Calculated properties

compound	symmetry	system	functional	remark	result	experimental value
TaC	P-62m	-	LAK	-	density of states within about 0.4 eV of the Fermi level 0.462 states/eV per atom	-
W2HfTiO8	Pmma, #51	superlattice with a 2 + 2 repeat	PET-OMAD-S (machine-learned potential)	-	volume 11 Å³ per atom	-
GeSb2Te4	-	sheet	DFT (LDA)	doubtful	ionization potential 4.8 eV	-
HfVCN	P4/mmm, #123	-	PET-OMat-S (machine-learned potential)	-	elastic constant C44 162.6 GPa; highest zone-centre vibration of the computed cell 634.4 cm⁻¹; Poisson's ratio (Hill average) 0.217; longitudinal speed of sound in a polycrystal 7.048 km/s; transverse speed of sound in a polycrystal 4.236 km/s; elastic Debye temperature 631.5 K	-
LaYBr3Cl3	P-6, #174	superlattice with a 1 + 1 repeat	GW (G0W0@PBE)	doubtful	calculated band gap 6.9 eV	-
SnSi2	Imma, #74	-	RPBE	-	calculated band gap 0.0 eV	-
MgCdGe2As4	I-4, #82	superlattice with a 1 + 1 repeat	HSEsol	-	calculated band gap 1.0 eV	-
WO3	P4/nmm	-	DFT-PBEsol	-	formation energy -2.2 eV per atom	WO3 (P21/c): formation enthalpy = -201.4 kcal/mol, or -2.183 eV/atom